| Formula | Space group | System | Method | Ionization potential (IP) [eV] |
|---|---|---|---|---|
| KHfO3 | C2/c | (110) surface, 7.7 Å film | DFT-HSE06 | 5.26 |
| matlockite-type BaFI | P4/nmm, tetragonal | (100) surface, 4.6 Å thick film | BLYP | 6.16 |